Calculated properties

Ni2CrWO8 (Pmma)
functional: DFT-r2SCAN
density ρ: 5.54 g/cc
energy above the convex hull of competing phases: 47 meV/atom
crystal binding energy relative to isolated atoms: 5.40 eV per atom

TlRaO3 (I4/mcm)
functional: DFT-r2SCAN
density ρ: 9.71 g/cc
energy above the convex hull of competing phases: 111 meV/atom
crystal binding energy relative to isolated atoms: 3.85 eV per atom
total density of states (TDOS) at EF: 0.22 per eV per atom

Y2WN4 (No. 62)
functional: DFT-r2SCAN
density ρ: 6.43 g/cc
energy above the convex hull of competing phases: -71 meV/atom
crystal binding energy relative to isolated atoms: 6.56 eV per atom

indium(III) selenide (In2Se3) (No. 9)
functional: r2SCAN+rVV10
density ρ: 5.93 g/cc
energy above the convex hull of competing phases: -20 meV/atom
crystal binding energy relative to isolated atoms: 3.35 eV per atom
lab value: In2Se3 (phase not stated): density 5.7 g/cm³, cohesive energy 3.05 eV per atom (heats of formation)

VTcSi (P-62m)
functional: DFT-r2SCAN
density ρ: 7.31 g/cc
energy above the convex hull of competing phases: 67 meV/atom
crystal binding energy relative to isolated atoms: 5.76 eV per atom
total density of states (TDOS) at EF: 0.44 per eV per atom

DyLu3Hg4 (No. 229)
functional: DFT-PBEsol
density ρ: 13.18 g/cc
energy above the convex hull of competing phases: 2 meV/atom
total density of states (TDOS) at EF: 0.76 per eV per atom

Mg11Cu2Sb8 (No. 2)
functional: DFT-r2SCAN
density ρ: 3.94 g/cc
energy above the convex hull of competing phases: 73 meV/atom
crystal binding energy relative to isolated atoms: 2.63 eV per atom

LiGa6Si (No. 64)
functional: r2SCAN+rVV10
density ρ: 4.66 g/cc
energy above the convex hull of competing phases: 23 meV/atom
crystal binding energy relative to isolated atoms: 3.18 eV per atom

Tb7P2S6 (No. 225)
functional: DFT-r2SCAN
density ρ: 6.52 g/cc
energy above the convex hull of competing phases: -11 meV/atom
total density of states (TDOS) at EF: 0.27 per eV per atom

Ag2BeSnTe4 (No. 82)
functional: DFT-r2SCAN
density ρ: 5.84 g/cc
crystal binding energy relative to isolated atoms: 2.98 eV per atom

KZnN (No. 194)
functional: DFT-r2SCAN
density ρ: 4.00 g/cc
energy above the convex hull of competing phases: 116 meV/atom
crystal binding energy relative to isolated atoms: 2.40 eV per atom

KPt2Be2 (No. 139)
functional: DFT-r2SCAN
density ρ: 7.55 g/cc
energy above the convex hull of competing phases: 183 meV/atom
crystal binding energy relative to isolated atoms: 4.39 eV per atom
total density of states (TDOS) at EF: 0.21 per eV per atom

bismuth iodate sulfate (Bi(IO3)(SO4)) (No. 14)
functional: DFT-r2SCAN
density ρ: 6.01 g/cc
energy above the convex hull of competing phases: -8 meV/atom
crystal binding energy relative to isolated atoms: 3.70 eV per atom

SmHfZr4GeNbO16 (No. 3)
functional: DFT-r2SCAN
density ρ: 6.43 g/cc
energy above the convex hull of competing phases: 120 meV/atom

LaBiHf2O7 (No. 78)
functional: DFT-r2SCAN
density ρ: 8.61 g/cc
energy above the convex hull of competing phases: 8 meV/atom
crystal binding energy relative to isolated atoms: 6.78 eV per atom

BeB2ON2 (Cmc21)
functional: DFT-r2SCAN
density ρ: 3.30 g/cc
energy above the convex hull of competing phases: 197 meV/atom
crystal binding energy relative to isolated atoms: 6.48 eV per atom